Calculated properties

isolated system of one neutral scandium atom and one neutral niobium atom, most stable electronic state found, E = 0 for the dissociated atoms by scalar-relativistic ωB97M-V (remark: not checked against measurements) => interaction energy at a separation of 1.2 Å 46.15 eV, interaction energy at a separation of 1.3 Å 28.17 eV, interaction energy at a separation of 1.4 Å 16.49 eV, interaction energy at a separation of 1.5 Å 9.009 eV, interaction energy at a separation of 1.6 Å 4.386 eV, interaction energy at a separation of 1.8 Å 0.298 eV
gaseous Al(CH2tBu)Cl2, name: dichloro(neopentyl)aluminium by ωB97M-V without VV10//ωB97X-D3(BJ) => μ_tot 2.76 D
Ta(O)(OH)2(OTa(O)(OH)2) + H2O → 2 Ta(O)(OH)3 in water, pure water as a continuum only, non-dissociated solutes at 1 mol/L by DLPNO-CCSD(T)/CBS//B3LYP-D4 plus ωB97M-V/SMD solvation (remark: checked against only a few measurements) => reaction free energy at 25 °C 13.6 kJ mol⁻¹
amorphous Si3N4 surface with 4.3 NH2 nm⁻² and 4.3 NH nm⁻², reaction N-H* + MoCp2H2 → N-MoH(C5H5)2* + H2 (MoCp2H2 = bis(cyclopentadienyl)dihydridomolybdenum) at a full inhibitor layer of acetylacetone (enol) (bound by Hacac + NH2* → C5H7O2* + NH3; 3.4 per nm²), less one molecule per cell,, surface cell area 1.16 nm² by optB88-vdW//r2SCAN+rVV10 (remark: not checked against measurements; a spectator ligand has slipped on or left its metal; an unconfirmed saddle; its edge-sharing tetrahedra may be unusually reactive; one patch of a glass that a learned potential made; the slab has a lower form) => transition-state energy relative to the separated reactants 2.27 eV, E_TS − E_IS, with the adsorbed state as initial state (IS) 3.20 eV, ΔE‡ shift of the TS level by the inhibitor (inhibited − uninhibited, best site on each) 0.69 eV
bare (111) face of copper, reaction [C4H9O3P]H* + MoCl5 → [C4H9O3P]MoCl4* + HCl at a full inhibitor layer of butylphosphonic acid (bound by BuPO3H2 → PC4H10O3* + ½ H2; 5.4 per nm²), surface cell area 1.48 nm² by rev-vdW-DF2//r2SCAN+rVV10 (remark: not checked against measurements; from a constrained structure, not a true saddle) => transition-state energy relative to the separated reactants 3.06 eV
Si(100)-(2×1), with one H on each dimer atom, reaction GeCl4 → GeCl3* + Cl*, 1.18 nm² cell by r2SCAN+rVV10 (remark: not checked against measurements) => E(adsorbed products) − E(separated reactants) -0.84 eV
pristine (100) surface of TiN, reaction [C4H12NSi]* + Mo(NtBu)2(NMe2)2 → NMe2* + [C4H12NSi]Mo(NtBu)2(NMe2)* (Mo(NtBu)2(NMe2)2 = bis(tert-butylimido)bis(dimethylamido)molybdenum) at a full inhibitor layer of bis(dimethylamino)dimethylsilane (bound by SiMe2(NMe2)2 → SiC4H12N* + C2H6N*; 1.1 per nm²), lateral cell area 1.78 nm², under 10 Pa of gas by transition-state theory on optB88-vdW//r2SCAN+rVV10 (remark: not checked against measurements; its electronic state is in doubt; other bonds change too; the product can fall back, so it assumes a further step that takes 1 s; with estimated vibrations) => base-10 logarithm of the per-site net rate in s⁻¹ at 150 °C, assuming no competing reactions -28.6, base-10 logarithm of the per-site net rate in s⁻¹ at 250 °C, assuming no competing reactions -26.0, base-10 logarithm of the per-site net rate in s⁻¹ at 350 °C, assuming no competing reactions -24.8
gaseous Be2Cl4 in the saturated vapor over solid BeCl2, chain structure, space group Ibam, 2 formula units per primitive cell by rev-vdW-DF2 (remark: this method missed its lab check on differences between like compounds; melting and decomposition are ignored; this functional's sublimation energies depend on the pseudopotentials) => mole fraction at the temperature giving a vapor pressure of 1 Torr 0.15
the fcc Ir(111) / 12.1 B atoms per nm² / fcc Ir(111) junction, listed from the bottom up, close-packed rows parallel, the two leads twinned by r²SCAN (remark: an idealized interface) => Q_Bader/A of the B 4.8 e/nm²
a-InGaZnO (In:Ga:Zn = 5:1:3), O atom (neighbours Ga at 1.84 Å (which has 4 O), In at 2.09 Å (5 O), In at 2.14 Å (6 O)), undefected host, quenched structure no. 2 by r2SCAN ΔSCF (remark: not checked against measurements; a learned potential made the glass) => O 1s XPS binding energy shift vs. the mean over O atoms in the defect-free film 0.29 eV
free-standing 2H-MoTe2 monolayer containing N_Te next to V_Te in the opposite Te sublayer by r2SCAN+rVV10 (remark: a lower bound, as the guest's own compounds aren't counted; not checked against measurements) => neutral defect formation energy (Mo-rich, N from N2 gas) 1.38 eV, neutral defect formation energy (Te-rich, N from N2 gas) 2.04 eV
Ge–Si oxidation reaction between HO2⁻ and the GeH(SiH3)2–SiH3 molecular cluster model of SiGe in aqueous solution, reactants plus 3 explicit H2O, etchant conc. 1 M, multistep oxidative route by ωB97M-V/SMD//B3LYP-D4 (remark: this method missed its lab check; ωB97M-V's barriers for Ge and SiGe are far above those from measured etch rates) => gas-phase electronic energy component of the Gibbs free energy of activation at 25 °C -77.4 kJ mol⁻¹, continuum solvation contribution to the Gibbs energy of activation at 25 °C 74.0 kJ mol⁻¹, ZPE part of the Gibbs barrier (25 °C) 0.1 kJ mol⁻¹, ΔH‡_thermal (25 °C, excl. ZPE) 5.3 kJ mol⁻¹, ΔG‡ − ΔH‡ at 25 °C (entropic term, −TΔS‡) 38.7 kJ mol⁻¹
the aqueous cleavage of the Ga-As bond of Ga(OH)2(H2O)-AsH2 (a cluster model of GaAs) by OH⁻, 3 further explicit waters, etchant at 1 mol/L, hydrolysis by ωB97M-V/C-PCM//B3LYP-D4 (remark: this method missed its lab check; includes the metal's uptake of water; the metal may hold too few waters) => ΔG(separated reactants → reactant complex) at 25 °C -67.4 kJ mol⁻¹, relative Gibbs free energy of TS1 (Ga-O bond making, Ga-As bond breaking, 25 °C, separated reactants = 0) 11.3 kJ mol⁻¹, Gibbs energy of the intermediate relative to the separated reactants (with the bond broken and no new group other than water on the metal, 25 °C) 1.5 kJ/mol, Gibbs free energy change from the isolated reactants to the second transition state (hydrogen transfer) at 25 °C 2.3 kJ mol⁻¹, Gibbs free energy of the product complex relative to the separated reactants at 25 °C -54.0 kJ mol⁻¹
freestanding (011)-oriented Hf0.5Zr0.5O2 thin film 8 cation layers thick, cut from the ferroelectric orthorhombic Pca2_1 phase, polarization along the c axis, alternating Hf/Zr layers, coverage of 3 HCl per 37 Å² on each surface by PBEsol on r2SCAN+rVV10 geometries (remark: not checked against measurements; includes the effect of the field from its faces' net charge; it may have no barrier to the lower form; rough, as the bare film leaves this phase; only metastable) => reaction energy per HCl taken up by the bare film (negative if exothermic) -0.991 eV
gas-phase reaction Rh(allyl)(CO)2 → Rh(CO)2 + allyl by ωB97M-V//PBE0-D3(BJ) (remark: not checked against measurements) => bond dissociation enthalpy, ΔH_298 320.7 kJ mol⁻¹, Gibbs energy change on reaction at 298 K and 1 bar 263 kJ mol⁻¹, Gibbs energy change on reaction at 500 K and 1 bar 223 kJ mol⁻¹, Gibbs energy change on reaction at 700 K and 1 bar 182 kJ mol⁻¹
Ru(Me-amd)2(CO)2 adsorbed on Al-terminated RuAl(100), Me-amd: N,N'-dimethylacetamidinate by detailed balance with unit sticking on optB88-vdW//rev-vdW-DF2 (remark: the same calculation in rev-vdW-DF2 missed its lab check on binding energies) => log10 k_des (s⁻¹) at 200 °C -3.4, log10 k_des (s⁻¹) at 300 °C 1.1, log10 k_des (s⁻¹) at 400 °C 4.2
a-Al2O3 (7.2 OH/nm²), reaction O-[C4H12NSi]* + MoCl5 → O-MoCl4* + [C4H12NSi]Cl at a full inhibitor layer of bis(dimethylamino)dimethylsilane (bound by SiMe2(NMe2)2 + H* → SiC4H12N* + C2H7N; 1.8 per nm²), less one molecule per cell,, surface cell area 1.11 nm² by rev-vdW-DF2//r2SCAN+rVV10 (remark: not checked against measurements; an unconfirmed saddle; one patch of a glass that a learned potential made; other bonds change too; the slab has a lower form) => transition-state energy relative to the separated reactants -0.76 eV, E_TS − E_IS, with the adsorbed state as initial state (IS) 0.73 eV
L10 PdZn (space group P4/mmm) by PBEsol (remark: not checked against measurements) => square of the intraband plasma energy along the a axis 39.1 eV², cc component of the squared intraband plasma frequency, (ħω_p,cc)² 81.8 eV²
a-InGaZnO (In:Ga:Zn = 4:2:3), H atom (of a hydroxyl; nearest O at 1.020 and 1.48 Å; its O has In at 2.14 Å (which has 6 O), In at 2.18 Å (6 O), In at 2.22 Å (6 O)) at interstitial H (charge -1; as a hydroxyl; nearest metals Zn at 2.4 Å, Zn at 2.6 Å, Ga at 2.7 Å, In at 2.8 Å and In at 2.8 Å) by LAK on r2SCAN geometries (remark: such values missed their lab check, which had only other elements; a learned potential made the glass; metals trap two of the electrons, and in HSE06 such forms are almost never as stable as charge +1) => ²H C_Q 0.142 MHz, quadrupole asymmetry parameter η 0.05
cubic Al3Sc (space group Pm-3m), Sc-site W (WSc) by r²SCAN (remark: not checked against measurements) => defect formation energy of dissolved W, chemical potentials fixed by bulk W and bulk Sc 2.33 eV
aqueous half-reaction [Fe(C2H9N2)(OH)(H2O)4]³⁺ + e⁻ ⇌ [Fe(C2H8N2)(H2O)4]²⁺ + H2O, ligand, in any protonation state: ethylenediamine by ωB97M-V/SMD//B3LYP-D4 with no outer waters and a literature proton hydration energy (remark: this method missed its lab check; the method's mean absolute error on like measurements is 0.49 V) => standard redox potential (vs. SHE) 1.45 V
bare C54 TiSi2(001) surface, RuO4 adsorbed, surface cell area 1.57 nm² by optB88-vdW//r2SCAN+rVV10 (remark: not checked against measurements; includes a rearrangement of the surface; the adsorbed molecule has a nearly broken bond; the slab has a lower form) => molecular adsorption energy (negative if bound) -6.94 eV
a-InGaZnO (In:Ga:Zn = 5:1:6), In atom (bonded to 6 O at 2.12 to 2.26 Å), undefected host, quenched structure no. 2 by HSE06 on r2SCAN geometries (remark: such values missed their lab check, which had only other elements; a learned potential made the glass) => C_Q(¹¹⁵In) -117 MHz
a-SiO2 (4.1 OH/nm²), N atom (in C12H33HfN4; bonded to 2 C and Hf; one of 3 alike) of reacted Hf(NEtMe)4 (turned into C12H33HfN4 (with H from the slab, on O)), adsorbate coverage of 0.69 per nm² by r2SCAN on r2SCAN+rVV10 geometries (remark: one small patch, and a learned potential made the glass; the surface is metastable, as it has a lower form; other products may be lower) => ground-state Bader charge of N -1.30 e, QTAIM charge of N in the presence of the core hole, including the hole's charge -1.20 e, screening electrons gained by the adsorbate with the core hole (Bader count, which overstates charge transfer) 0.08, difference between the highest and lowest initial-state N 1s shifts of like atoms 0.21 eV